Simulation summary

4H-SiC (space group P63mc), Be on Si's site next to N on C's site, 4H polytype, charge 0, spin 1/2, on the hexagonal site of C and the hexagonal site of Si, about Cs symmetry, nucleus: C with 3 Si at 1.86 Å, with the most spin by r2SCAN on HSE06 geometries (remark: in a test radical the isotropic part was over 25% off the all-electron value) -> isotropic HFCC for ¹³C 91.9 MHz, anisotropic ¹³C HFC A$_{aniso}$ (A∥ = A$_{iso}$ + 2A_aniso) 46.2 MHz